Calculations on the etch step (*O)3Si(OCH3) + H2O(g) → (*O)3Si(OH) + CH3OH(g) (H2O replacing OCH3) on α-cristobalite SiO2(101) with 4.9 OCH3 per nm² (1.63 nm² cell) with r²SCAN+rVV10 yield a vacuum-aligned highest occupied level of the product slab, free of gaseous products of -6.82 eV, a vacuum-referenced energy of the slab's lowest unoccupied state after reaction and desorption of any volatile product of -0.64 eV and a post-reaction outward dipole of the simulation cell minus that of the pre-reaction surface (any gas-phase product excluded) of -0.14 e Å.

With r²SCAN+rVV10, we obtain for the etch step (*Si)SiBr3 + HBr(g) → *SiH + SiBr4(g) (HBr breaking the last Si-Si back bond; once the site has reacted with 2 HBr) on Si(111) with a single hydrogen atom chemisorbed on each first-layer silicon atom (1.15 nm² cell) (remark: its k-points omit Γ, so the gap may be too wide; may include the relief of strain in an etched pit) a vacuum-aligned highest occupied level of the product slab, free of gaseous products of -5.07 eV and a vacuum-referenced energy of the slab's lowest unoccupied state after reaction and desorption of any volatile product of -3.58 eV.

Calculations on the etch step (*Ge)(*Si)(*SiH)Ge(OH) + H2O(g) + H2O(g) → (*Ge)(*SiH)Ge(OH)2 + *SiH + H2O(g) (H2O breaking the Ge-Si back bond, with a second H2O as the proton's relay) on Si0.5Ge0.5(100)-(2×1), with one H on each dimer atom (at the Ge that starts bonded to O at 1.81, Si at 2.40, Si at 2.48 and Ge at 2.45 Å, whose 2.40 Å bond breaks, 1.22 nm² cell) with r²SCAN+rVV10 (remark: its k-points omit Γ, so the gap may be too wide; one random arrangement of the alloy) yield a vacuum-aligned HOMO level of the starting slab of -5.05 eV, a slab conduction band minimum (CBM) including surface states, relative to vacuum, before reaction of -3.40 eV and a vacuum-aligned highest occupied level of the product slab, free of gaseous products of -5.16 eV.